Calculated properties

Q: What does r²SCAN give for intermetallic V2Co3Zn [P4/mmm]?
A: The magnetic moment is 0.00 μB/atom.

Task: estimate the r2SCAN+U+rVV10 result for MnNaGe2Cl8 [P-1].
Answer: magnetic moment 0.00 μB/atom

Task: estimate the r²SCAN result for the cobalt aluminum chromium sulfide CoAlCr4S8 [F-43m].
Answer: magnetic moment 0.00 μB/atom

Task: estimate the r²SCAN result for Sr6Ga2Al [Immm].
Answer: magnetic moment 0.05 μB/atom